compound, symmetry, system, method, remark, electron affinity [eV]
LiCl, F-43m, "(110) surface, 7.7 Å film", GGA-PBEsol, -, 1.7
Sb2S3, P2_1/c, "two-dimensional crystal, number of layers: 1", HISS, -, 3.3
InMnF3, Ama2, "(100) surface, 6.1 Å film", HSEsol, not the ground state, 2.3
MgBeSe2, I-42d, "(110) surface, 8.0 Å film", MS1, -, 2.6
ZrS2, Fd-3m, "(001) face, d_slab = 12.9 Å", MS-B86bl, -, 5.0
RuSeTe, P2_1/c, "(100) face, d_slab = 12.3 Å", r²SCAN, -, 4.1
wurtzite-derived Mg2SbN3, -, "(110) face, d_slab = 5.1 Å", HSE, -, 3.9
TiSi2C3, Imm2, "(100) surface, 9.4 Å film", r²SCAN, -, 3.7
ordered GaP0.8Sb0.2, Cm, "(010) face, d_slab = 5.9 Å", GGA-PBEsol, -, 5.0
InGa2Al3P6, C2, "(100) face, d_slab = 17.6 Å", r2SCAN+D4, -, 4.3
MgHf2O5, Cmcm, "(010) face, d_slab = 10.3 Å", r²SCAN, -, 3.4
RbKZn2P2, P-3m1, "(11-20) face, d_slab = 4.0 Å", DFT-LDA, -, 1.4